Computed values

| Compound | Symmetry | System | Theory | Remark | Result |
|---|---|---|---|---|---|
| the Σ5 (670)/(9-20)[001] asymmetric tilt grain boundary in fcc Rh | - | - | PBEsol | the same calculation in r2SCAN missed its lab check | grain boundary formation energy 1.774 J m⁻² |
| polar orthorhombic (Pca21) ZrO2 with uncompensated vacancies on 1.56% of the O sites | - | (111) film at -2% biaxial strain, Zr32O63 cell, lowest unconstrained path found for polarization reversal in 32 formula units | PBEsol | not checked against measurements; a path that begins at a vacancy wasn't tried | polarisation switching barrier 23.5 meV per formula unit |
| GeSe2 with an amorphous structure | - | reaction Se-Se + HCl → Se-Cl + H-Se of one molecule with one Se-Se bond, at one 2.35 Å bond picked as typical, with the attacked Se bonded to 1 Se and 1 Ge, and the leaving Se to 1 Se and 1 Ge at an angle of 99° to the bond, at the transition state | r2SCAN+rVV10 | a learned potential made the glass; other bonds change too | net atomic charge on the attacked Se (Bader) -0.13 e; Bader effective charge of the departing Se atom -0.56 e; Bader charge on the Cl atom of the molecule -0.51 e; transferred-H Bader charge 0.30 e |
| AlN(10-10), with one NH2 on each top Al and one H on each top N | - | band of the symmetric Si-C stretch of CH3 bonded to Si (mixed with the Al-N stretch of NH bonded to Al and Si; Si-N stretch of NH bonded to Al and Si; the lower in wavenumber of 2 such; one mode per cell) at the reacting site after the step N-H* + SiMe3(NMe2) → N-SiMe3* + HNMe2, 0.9 nm² cell | r2SCAN+rVV10 | the product may have lower forms | mean internuclear distance r of the bonds taking part in the stretch 1.880 Å; interatomic force constant along the bond axis, from the Cartesian Hessian 14.0 eV/Å² |
| the aqueous half-reaction [Ce(H3SiO4)(H2O)7]³⁺ + e⁻ ⇌ [Ce(H3SiO4)(H2O)7]²⁺ | - | ligand, in any protonation state: silicate | LC-ωPBE-D3(BJ)/SMD//B3LYP-D4 with no outer waters and a literature proton hydration energy | the same calculation in ωB97M-V/SMD missed its lab check; the method's mean absolute error on like measurements is 0.44 V | standard redox potential (vs. SHE) 2.41 V |
| Se-doped BAs (F-43m, 6.25% of As sites substituted, 2.3×10²¹ cm⁻³) | - | host at its undoped r2SCAN lattice constants, with an ordered array of neutral impurities | r2SCAN | not checked against measurements | average relative lattice constant change expected on relaxing the supercell 0.096 %; doping-induced linear strain coefficient β (ε = βN) 0.42 Å^3; calculated bandgap shift caused solely by the dopants' lattice strain 0.003 eV |
| Ni2Si | Pnma | Bi on Si's site | optB86b-vdW on r2SCAN geometries | not checked against measurements | Bi impurity formation energy, referenced to bulk Bi and bulk Si 3.53 eV |
| amorphous ternary oxide containing indium and gallium in a mole ratio of 1 to 2 | - | O atom (bonded to 2 In and 1 Ga; 4.00 Å from the defect) at an O vacancy (charge +2; the missing O was bonded to 2 In and 1 Ga; nearest metals In at 1.6 Å, Ga at 2.6 Å, In at 2.6 Å, Ga at 3.1 Å and Ga at 3.6 Å) | HSE06 on r2SCAN geometries | such values missed their lab check; a learned potential made the glass; includes a lasting rearrangement of the glass | ¹⁷O quadrupolar coupling constant C_Q 4.53 MHz |
| amorphous In-Zn oxide (In:Zn = 1:2) | - | Zn atom (bonded to 4 O; to 5 O without the defect; 3.80 Å from the defect) at interstitial H (charge -1; as a hydroxyl; nearest metals Zn at 2.4 Å, Zn at 2.4 Å, In at 2.6 Å, In at 2.7 Å and Zn at 2.7 Å) | LAK on r2SCAN geometries | such values missed their lab check; a learned potential made the glass; it may ionize in a larger cell; metals trap two of the electrons, and in HSE06 such forms are almost never as stable as charge +1; includes a lasting rearrangement of the glass | QCC C_Q for Zn-67 24.1 MHz |
| divanadium nitride | #162 | Bi impurity, rich limits from the elemental reference phases or the onset of spontaneous vacancy formation, neglecting secondary compound phases | r2SCAN | this method missed its lab check; this route is in doubt | equilibrium E_a for V-vacancy-assisted diffusion from the ground-state site, V-rich 3.37 eV; equilibrium activation energy Q for diffusion via V vacancies in the N-rich limit, measured from its lowest-energy site 1.73 eV |
| Ga-N bond breaking by HCl(aq) in GaN modeled as a Ga(OH)F(H2O)-NHGa(OH)2(H2O) cluster | - | route starting with metal binding of the new group, in 1 M pre-associated etchant with 3 extra explicit solvent waters | ωB97M-V/SMD//B3LYP-D4 | this method missed its lab check; the metal has fewer neighbors than in many solids, so may react far more easily than its film; the metal may hold too few waters; ωB97M-V's barriers on metals are below measured ones; forms with a further bridge, which can be much lower, were left out | in vacuo electronic energy contribution to the free energy of activation at 25 °C 49.8 kJ mol⁻¹; implicit solvation contribution to the free energy barrier at 25 °C 12.3 kJ mol⁻¹; contribution of the zero-point energy change to the free energy of activation at 25 °C -7.4 kJ mol⁻¹; ΔH_therm contribution to ΔG‡(25 °C) -1.0 kJ mol⁻¹; entropic barrier −TΔS‡ at 25 °C 1.5 kJ mol⁻¹ |
| reaction Ni(CH3CH(CH3)NCHCHNC(CH3)CH3)(iPr-dad)* → Ni(iPr-dad)* + CH3CH(CH3)NCHCHNC(CH3)CH3* on Ni/Si-terminated NiSi(010) (axes b < a < c) | - | iPr-dad: 1,4-diisopropyl-1,4-diazabutadiene | harmonic transition-state theory on RPBE//rev-vdW-DF2 | may include a sideways shift of the top layer, which this method favours | log10 k_fwd (s⁻¹) at 200 °C 13.0; log10 k_fwd (s⁻¹) at 300 °C 13.1; log10 k_fwd (s⁻¹) at 400 °C 13.1 |
| m-zirconium oxide | - | vacancy-Y pair (V_O–Y_Zr), charge 0, spin 1/2, on the O site with 3 Zr at a mean 2.09 Å, about C1 symmetry, nucleus: Y with 6 O at 2.16 to 2.29 Å, part of the defect, 4.08 Å from the atom with the most spin | HSE06 | - | ∫(ρ↑ − ρ↓) dV over the atom's Voronoi cell 0.144 electrons; atomic s spin population ρ_s (PAW sphere) 0.008 electrons; atomic p spin population ρ_p (PAW sphere) 0.027 electrons; d contribution to the site's PAW-sphere spin magnetisation 0.042 electrons; atomic f spin population ρ_f (PAW sphere) 0.003 electrons |
| fluorinated anatase TiO2(101) slab with F densities of 5.2 nm⁻² (terminal) and 5.2 nm⁻² (bridging) | - | surface O atom (bonded to 2 Ti; 3.5 Å below the adsorbate-free surface's top heavy atom) beside intact adsorbed acetylacetone (enol), adsorbate coverage of 0.86 per nm² | HSE06 ΔSCF on r2SCAN+rVV10 geometries | its lab check passed, but had no case like this; a bond of the surface opens | binding energy E_b of the oxygen 1s level with respect to the vacuum level of the surface without adsorbates (calibrated to one measured line) 537.17 eV; E_B(O 1s) − E_B(substrate O 1s) -0.37 eV |
| a-SiO2 of ordinary density, built by bond switching, containing one interstitial Ni atom | - | charge state +1, ground-state site in each structural model, averaged over models | r2SCAN | the glass is a bond-switching model | Bader charge on the Ni atom 0.77 e; net magnetic moment (spin) 1 μ_B |
| reaction chd* → cyclo[CH2CHCHCHCHCH]* + H* on Mo(110) precovered with 2.3 (Cp) per nm² | - | 1.75 nm² cell, chd: 1,3-cyclohexadiene | r2SCAN+rVV10//rev-vdW-DF2 | the same calculation in rev-vdW-DF2 missed its lab check on clean surfaces' barriers; the clean surface's cell may differ in width | ΔE_TS relative to the clean surface (gas-phase reference for both) 0.49 eV |